Task: estimate the r2SCAN+rVV10 result for the band of the bend of OH bonded to In and Zn (the lower in wavenumber of 2 such; one mode per cell) at the reacting site after the step O-H* + O-AlMe2* → (O)2AlMe* + CH4 (earlier: AlMe3 monomer binds at O-H and loses Me as CH4) on a-InGaZnO4 surface at a coverage of 6.9 OH/nm² (supercell cross-section 1.2 nm²) (remark: one small patch, and a learned potential made the glass; noisy force constants; the product may have lower forms; less sure, as it couples to atoms that were held).
Answer: contribution of the assigned motion to the band 71 %